Ni7S16 (R-3) / r2SCAN (remark: the magnetic order is undecided) / magnetic moment: 0.09 μB per atom
hexagonal Co1 Hf2 P4 Sr1 (P6̄m2, hexagonal) / r2SCAN / magnetic moment: 0.00 μB per atom